Calculated properties

LDA run on CdNi₃ (Pmm2), at the lattice parameters of Ni₃Ag finished: magnetic moment per atom = 0.1 μ_B/atom